According to HSEsol, monoclinic Hf3ZrNi4Ga2BiSb in C2 (remark: doubtful: it includes the strain energy of another functional's geometry) has an alloy formation enthalpy from the C2 parent compounds Hf3ZrNi4Ga2Sb2 and Hf3ZrNi4Ga2Bi2 of 1.859 meV/atom.